Computed values

HSE06 on r2SCAN+rVV10 geometries run on unsupported 4-cation-layer slab model of the rutile (P42/mnm) TiO₂ (110) surface, 2×1 cell, with 2 × (O added as a peroxide) on each face per 38 Å² cell (remark: this method missed its lab check; the k-mesh can miss a band edge) finished: ionisation potential from the bulk valence band maximum averaged over the two faces = 8.52 eV
one-shot HSE06 on r2SCAN+rVV10 orbitals and geometries run on unsupported 8-cation-layer (011) slab cleaved from ferroelectric o-ZrO₂ (Pca21), polar axis c, with 1 HF taken up on each face per 38 Å² cell (remark: not checked against measurements; it may have no barrier to the lower form; sensitive to the arrangement of H; only metastable; the k-mesh can miss a band edge) finished: ionisation energy E_I on the P+ side = 7.31 eV, ionization energy of the negative polar surface = 9.11 eV, EA of the positively polarized surface = 2.70 eV, E_ea (negatively polarised face) = 4.50 eV, theoretical band gap E_g (counting any surface states) = 4.60 eV
one-shot HSE06 on r2SCAN+rVV10 orbitals and geometries run on unsupported 5-cation-layer (110) slab cleaved from ferroelectric o-Hf₀.₅Zr₀.₅O₂ (Pca21), polar axis c, Hf and Zr in alternate planes, bare (remark: not checked against measurements; the k-mesh can miss a band edge) finished: ionisation energy I measured to the upper of the slab's two vacuum levels = 6.55 eV, ionization potential (IP) at the face with the lower vacuum level = 6.29 eV, electron affinity χ on the side with the higher vacuum level = 1.65 eV, electron affinity χ at the face with the lower vacuum level = 1.39 eV, theoretical band gap E_g (counting any surface states) = 4.90 eV
r2SCAN+rVV10 run on free-standing (110) slab of tetragonal (P42/nmc) HfO₂ with 12 cation layers, indexed on a 3.6 × 3.6 × 5.2 Å cell, bare (remark: not checked against measurements; it may have no barrier to the lower form; only metastable; the k-mesh can miss a band edge) finished: two-surface average ionization energy (IE) = 7.58 eV, electron affinity averaged over both surfaces = 3.26 eV, theoretical band gap E_g (counting any surface states) = 4.31 eV
one-shot HSE06 on r2SCAN+rVV10 orbitals and geometries run on a free-standing (100) film of 8 cation layers cut from rock salt (Fm-3m) MgO, in-plane lattice relaxed, with areas as cut, bare (remark: not checked against measurements; the k-mesh can miss a band edge) finished: two-surface average ionization energy (IE) = 6.26 eV, electron affinity averaged over both surfaces = 1.11 eV, theoretical band gap E_g (counting any surface states) = 5.15 eV
r2SCAN+rVV10 run on unsupported 6-cation-layer (001) slab cleaved from ferroelectric o-HfO₂ (Pca21), polar axis c, 1×2 cell, with 2 × (OH⁻ added on the positive face and H⁺ added on the negative face), doped with 1 Al for Hf and 1 interstitial H per 52 Å² cell, dopants in the middle layers (remark: not checked against measurements; sensitive to the arrangement of H; the k-mesh can miss a band edge) finished: ionisation energy E_I on the P+ side = 6.96 eV, ionization energy of the negative polar surface = 5.80 eV, EA of the positively polarized surface = 2.81 eV, E_ea (negatively polarised face) = 1.64 eV, theoretical band gap E_g (counting any surface states) = 4.16 eV
r2SCAN+rVV10 run on free-standing (101) slab of tetragonal (P42/nmc) HfO₂ with 6 cation layers, indexed on a 3.6 × 3.6 × 5.2 Å cell, bare, doped with 1 Mg for Hf and 1 O vacancy per 45 Å² cell, dopants in the middle layers (remark: not checked against measurements; includes the doped film's leaving its phase; the k-mesh can miss a band edge) finished: ionisation energy I measured to the upper of the slab's two vacuum levels = 6.61 eV, ionization potential (IP) at the face with the lower vacuum level = 6.47 eV, electron affinity χ on the side with the higher vacuum level = 2.36 eV, electron affinity χ at the face with the lower vacuum level = 2.22 eV, theoretical band gap E_g (counting any surface states) = 4.25 eV
r2SCAN+rVV10 run on free-standing α-Ga₂O₃(112̄0) slab (corundum, R3̄c) with 6 cation layers, indexed on a 5.0 × 5.0 × 13.4 Å cell, with 2 HF taken up on each face per 39 Å² cell (remark: the same calculation in HSE06 missed its lab check; sensitive to the arrangement of H; the k-mesh can miss a band edge) finished: ionisation potential from the bulk valence band maximum averaged over the two faces = 8.16 eV